| compound | symmetry | method | remark | enthalpy of mixing ΔH_mix from the Pm-3m end members Sr3CaO4 and Sr3CaS4 [meV/atom] |
|---|---|---|---|---|
| Sr3CaS2O2 | P4/mmm | SG4 | doubtful: the cell and its end members may not have kept one structure | 256.1 |
| Sr3CaS3O | P4/mmm | DFT (PBEsol) | doubtful: the cell and its end members may not have kept one structure | 166.2 |